Simulation summary

B3LYP-D4/C-PCM predicts that the third transition state in the aqueous cleavage of the Si-Si bond of Si(SiH3)2(OH)-SiH3 (a cluster model of silicon) by OH⁻ (3 further explicit waters, etchant at 1 mol/L, associative path; at this point: H transfer) has a Si-Si distance (bond to the leaving group) of 4.062 Å and a magnitude of the imaginary frequency of 1028 cm-1.
B3LYP-D4/C-PCM predicts that the second intermediate in the aqueous cleavage of the Si-Si bond of Si(OH)3-SiH3 (a cluster model of silicon) by OH⁻ (3 further explicit waters, etchant at 1 mol/L, associative path; at this point: with the bond broken and a new group on the center) has a Si-Si distance (bond to the leaving group) of 4.316 Å.
B3LYP-D4/C-PCM predicts that the first transition state in the aqueous cleavage of the Si-Si bond of Si(OH)3-SiH3 (a cluster model of silicon) by F⁻ (3 further explicit waters, etchant at 1 mol/L, associative path; at this point: Si-F forms) has a Si-Si distance (bond to the leaving group) of 2.336 Å, a magnitude of the imaginary frequency of 122 cm-1, a Si-F distance (forming bond) of 2.141 Å and an angle between the forming bond and the bond to the leaving group of 76 degrees.
ωB97X-D3(BJ) predicts that the transition state of the gas-phase oxidative addition Mo(CH2CHCH2)Cp(CO) + Si2H6 → Mo(CH2CHCH2)(SiH3)2Cp(CO) (step 2 of 2 on the singlet surface) has a Si-Si distance (bond that the reaction breaks) of 2.93 Å, a Si-Si Mayer bond order (bond that the reaction breaks) of 0.15, a Mo-Si distance (shorter bond that the reaction forms) of 2.54 Å, a Mo-Si Mayer bond order (shorter bond that the reaction forms) of 0.80, a Mo-Si distance (longer bond that the reaction forms) of 2.55 Å and a Mo-Si Mayer bond order (longer bond that the reaction forms) of 0.78.
ωB97X-D3(BJ) gives the homogeneous gas-phase silylation step SiHCl3 + Si2H6 → SiH3SiCl3 + SiH4 a Si-Si distance (new bond in the first product) of 2.31 Å, a Si-Si Mayer bond order (new bond in the first product) of 0.94, a Hirshfeld charge on the Si at the reaction site in the first product of 0.26 e, a Si-H distance (new bond in the second product) of 1.48 Å, a Si-H Mayer bond order (new bond in the second product) of 0.96 and a Hirshfeld charge on the Si in the second product of 0.29 e.
B3LYP-D4/C-PCM predicts that the first transition state in the aqueous cleavage of the Si-Si bond of Si(OSiH3)(SiH3)(OH)-SiH3 (a cluster model of silicon with oxygen) by water (3 further explicit waters, in pure water, associative path; at this point: Si-O forms and 2 H transfers) has a Si-Si distance (bond to the leaving group) of 2.359 Å, a magnitude of the imaginary frequency of 636 cm-1, a Si-O distance (forming bond) of 1.855 Å and an angle between the forming bond and the bond to the leaving group of 90 degrees.
B3LYP-D4/C-PCM predicts that the second transition state in the aqueous cleavage of the Si-Si bond of Si(OSiH3)2(SiH3)-SiH3 (a cluster model of silicon under its native oxide) by OH⁻ (3 further explicit waters, etchant at 1 mol/L, associative path; at this point: Si-Si breaks) has a Si-Si distance (bond to the leaving group) of 3.008 Å and a magnitude of the imaginary frequency of 73 cm-1.
B3LYP-D4/C-PCM predicts that the second transition state in the aqueous cleavage of the Si-Si bond of SiF3-SiH3 (a cluster model of silicon) by F⁻ (3 further explicit waters, etchant at 1 mol/L, associative path; at this point: Si-O forms) has a Si-Si distance (bond to the leaving group) of 2.357 Å, a magnitude of the imaginary frequency of 66 cm-1, a Si-O distance (forming bond) of 2.647 Å and an angle between the forming bond and the bond to the leaving group of 80 degrees.
B3LYP-D4/C-PCM gives the second transition state in the aqueous cleavage of the Si-Si bond of SiH2(OH)-SiH(SiH3)2 (a cluster model of silicon) by OH⁻ (3 further explicit waters, etchant at 1 mol/L, direct path with no adduct; at this point: H transfer) a Si-Si distance (bond to the leaving group) of 4.021 Å and a magnitude of the imaginary frequency of 1464 cm-1.
B3LYP-D4/C-PCM gives the intermediate in the aqueous oxidation of the Si-Si bond of SiH(OH)-SiH2 in the ring SiH(OH)(SiH2)4 (a cluster model of amorphous silicon) by peracetic acid (3 further explicit waters, etchant at 1 mol/L, multistep oxidation; at this point: adduct) a Si-Si distance (bond to the leaving group) of 2.365 Å.
B3LYP-D4/C-PCM predicts that the second transition state in the aqueous cleavage of the Si-Si bond of SiH2F-SiH3 (a cluster model of silicon) by OH⁻ (3 further explicit waters, etchant at 1 mol/L, associative path; at this point: Si-Si breaks) has a Si-Si distance (bond to the leaving group) of 3.082 Å and a magnitude of the imaginary frequency of 91 cm-1.
B3LYP-D4/C-PCM predicts that the second transition state in the aqueous cleavage of the Si-Si bond of Si(SiH3)(OH)2-SiH3 (a cluster model of silicon) by water (helped by NH3) (3 further explicit waters, etchant at 1 mol/L, associative path; at this point: Si-Si breaks and H transfer) has a Si-Si distance (bond to the leaving group) of 2.985 Å and a magnitude of the imaginary frequency of 109 cm-1.
B3LYP-D4/C-PCM predicts that the second intermediate in the aqueous cleavage of the Si-Si bond of SiH2(OH)-Si(GeH3)3 (a cluster model of SiGe) by HF (3 further explicit waters, etchant at 1 mol/L, associative path; at this point: with the bond broken and a new group on the center) has a Si-Si distance (bond to the leaving group) of 4.136 Å, a Si-F distance (new bond) of 1.635 Å and an angle between the new bond and the bond to the leaving group of 94 degrees.
B3LYP-D4/C-PCM predicts that the intermediate in the aqueous oxidation of the Si-Si bond of Si(OSiH3)3-SiH3 (a cluster model of silicon under its native oxide) by HO2⁻ (3 further explicit waters, etchant at 1 mol/L, multistep oxidation; at this point: adduct) has a Si-Si distance (bond to the leaving group) of 2.363 Å.
B3LYP-D4/C-PCM predicts that the second intermediate in the aqueous cleavage of the Si-Si bond of SiH2(OH)-Si(GeH3)3 (a cluster model of SiGe) by F⁻ (3 further explicit waters, etchant at 1 mol/L, associative path; at this point: with the bond broken and a new group on the center) has a Si-Si distance (bond to the leaving group) of 3.832 Å, a Si-F distance (new bond) of 1.633 Å and an angle between the new bond and the bond to the leaving group of 163 degrees.
B3LYP-D4/C-PCM predicts that the first intermediate in the aqueous cleavage of the Si-Si bond of Si(OH)2-Si on an edge of a ten-atom cage cut from silicon and capped with H, as on a (100) face (a cluster model of silicon) by HF (3 further explicit waters, etchant at 1 mol/L, associative path; at this point: adduct) has a Si-Si distance (bond to the leaving group) of 2.448 Å, a Si-F distance (new bond) of 1.815 Å and an angle between the new bond and the bond to the leaving group of 171 degrees.
ωB97X-D3(BJ) predicts that an intermediate species in the vapor-phase oxidative addition Pt(CH3)2 + Si2H6 → Pt(SiH3)2(CH3)2 (singlet, both breaking and forming bonds present) has a Si-Si distance (bond that the reaction breaks) of 2.29 Å, a Si-Si Mayer bond order (bond that the reaction breaks) of 0.97 and a Pt-Si distance (bond that the reaction forms) of 2.47 Å.
B3LYP-D4/C-PCM gives the first transition state in the aqueous cleavage of the Si-Si bond of Si(SiH3)2(OH)-SiH3 (a cluster model of silicon) by HF with HCl (3 further explicit waters, etchant at 1 mol/L, its parts already together, associative path; at this point: Si-F forms and 2 H transfers) a Si-Si distance (bond to the leaving group) of 2.441 Å, a magnitude of the imaginary frequency of 328 cm-1, a Si-F distance (forming bond) of 1.923 Å and an angle between the forming bond and the bond to the leaving group of 177 degrees.
B3LYP-D4/C-PCM gives the second transition state in the aqueous cleavage of the Si-Si bond of Si(SiH3)2(OH)-SiH3 (a cluster model of silicon) by H2F3⁻ (3 further explicit waters, etchant at 1 mol/L, associative path; at this point: Si-Si breaks and H transfer) a Si-Si distance (bond to the leaving group) of 3.632 Å and a magnitude of the imaginary frequency of 56 cm-1.
B3LYP-D4/C-PCM predicts that the third transition state in the aqueous cleavage of the Si-Si bond of Si(BH3⁻)(SiH3)(OH)-SiH3 (a cluster model of silicon with boron) by OH⁻ (3 further explicit waters, etchant at 1 mol/L, associative path; at this point: H transfer) (remark: continuum solvation is poor at so high a charge) has a Si-Si distance (bond to the leaving group) of 4.121 Å and a magnitude of the imaginary frequency of 1171 cm-1.
B3LYP-D4/C-PCM predicts that the first transition state in the aqueous cleavage of the Si-Si bond of SiH(OH)2-SiH3 (a cluster model of silicon) by HF (3 further explicit waters, etchant at 1 mol/L, associative path; at this point: Si-F forms and H transfer) has a Si-Si distance (bond to the leaving group) of 2.343 Å, a magnitude of the imaginary frequency of 139 cm-1, a Si-F distance (forming bond) of 2.206 Å and an angle between the forming bond and the bond to the leaving group of 78 degrees.
ωB97X-D3(BJ) gives gaseous Si(SiH3)F⁻ (doublet, anion of: fluoro(silyl)silicon) a Si-Si distance of 2.379 Å, a Si-F distance (center to ligand) of 1.700 Å and a F-Si-Si angle (at the central atom) of 97 degrees.
B3LYP-D4/C-PCM gives the second transition state in the aqueous cleavage of the Si-Si bond of SiH2(OH)-Si(GeH3)3 (a cluster model of SiGe) by HF2⁻ (3 further explicit waters, etchant at 1 mol/L, associative path; at this point: Si-Si breaks) a Si-Si distance (bond to the leaving group) of 3.146 Å and a magnitude of the imaginary frequency of 42 cm-1.
B3LYP-D4/C-PCM predicts that the second transition state in the aqueous cleavage of the Si-Si bond of Si(SiH3)(OH)F-SiH3 (a cluster model of silicon) by water (3 further explicit waters, in pure water, associative path; at this point: Si-Si breaks and 3 H transfers) has a Si-Si distance (bond to the leaving group) of 3.535 Å and a magnitude of the imaginary frequency of 34 cm-1.
B3LYP-D4/C-PCM gives the second transition state in the aqueous oxidation of the Si-Si bond of SiH2F-SiH3 (a cluster model of silicon) by HO2⁻ (3 further explicit waters, etchant at 1 mol/L, multistep oxidation; at this point: Si-O forms and Si-O breaks) a Si-Si distance (bond to the leaving group) of 2.346 Å, a magnitude of the imaginary frequency of 67 cm-1, a Si-O distance (forming bond) of 2.958 Å and an angle between the forming bond and the bond to the leaving group of 44 degrees.
ωB97X-D3(BJ) gives the transition state of the gas-phase oxidative addition Pt(CH3)2(cod) + Si2H6 → Pt(SiH3)2(CH3)2(cod) (singlet path; cod: 1,5-cyclooctadiene) a Si-Si distance (breaking bond) of 2.37 Å, a Si-Si Mayer bond order (breaking bond) of 0.88, a Pt-Si distance (shorter forming bond) of 2.86 Å, a Pt-Si Mayer bond order (shorter forming bond) of 0.19, a Pt-Si distance (longer forming bond) of 2.87 Å and a Pt-Si Mayer bond order (longer forming bond) of 0.20.
ωB97X-D3(BJ) gives the homogeneous gas-phase silylation step SiH3N(CH3)2 + SiHCl3 → CH3N(CH3)SiH2SiCl3 + H2 a Si-Si distance (new bond in the first product) of 2.33 Å, a Si-Si Mayer bond order (new bond in the first product) of 0.90, a Hirshfeld charge on the Si at the reaction site in the first product of 0.28 e, a H-H distance (new bond in the second product) of 0.76 Å and a H-H Mayer bond order (new bond in the second product) of 1.00.
B3LYP-D4/C-PCM gives the second intermediate in the aqueous oxidation of the Si-Si bond of Si(SiH3)F2-SiH3 (a cluster model of silicon) by HO2⁻ (3 further explicit waters, etchant at 1 mol/L, multistep oxidation; at this point: with the bond whole) a Si-Si distance (bond to the leaving group) of 2.374 Å.
B3LYP-D4/C-PCM predicts that the second transition state in the aqueous oxidation of the Si-Si bond of SiH(OH)-SiH2 in the ring SiH(OH)(SiH2)3 (a cluster model of amorphous silicon) by HO2⁻ (3 further explicit waters, etchant at 1 mol/L, multistep oxidation; at this point: Si-O forms, Si-Si breaks, O-O breaks and H transfer) has a Si-Si distance (bond to the leaving group) of 2.546 Å and a magnitude of the imaginary frequency of 301 cm-1.
B3LYP-D4/C-PCM predicts that the second transition state in the aqueous oxidation of the Si-Si bond of SiH-Si under the dimer of a nine-atom cage cut from Si(100) and capped with H (a cluster model of silicon) by HO2⁻ (3 further explicit waters, etchant at 1 mol/L, multistep oxidation; at this point: Si-O forms, Si-Si breaks and O-O breaks) has a Si-Si distance (bond to the leaving group) of 2.481 Å, a magnitude of the imaginary frequency of 484 cm-1, a Si-O distance (forming bond) of 2.514 Å and an angle between the forming bond and the bond to the leaving group of 42 degrees.
B3LYP-D4/C-PCM predicts that the intermediate in the aqueous oxidation of the Si-Si bond of SiH2-SiH2 in the ring SiH2(SiH2)5 (a cluster model of amorphous silicon) by HO2⁻ (3 further explicit waters, etchant at 1 mol/L, multistep oxidation; at this point: adduct) has a Si-Si distance (bond to the leaving group) of 2.366 Å, a Si-O distance (new bond) of 1.871 Å and an angle between the new bond and the bond to the leaving group of 86 degrees.
B3LYP-D4/C-PCM predicts that the second transition state in the aqueous cleavage of the Si-Si bond of Si(OSiH3)(SiH3)(OH)-SiH3 (a cluster model of silicon with oxygen) by HF2⁻ (3 further explicit waters, etchant at 1 mol/L, associative path; at this point: Si-Si breaks) has a Si-Si distance (bond to the leaving group) of 3.356 Å and a magnitude of the imaginary frequency of 56 cm-1.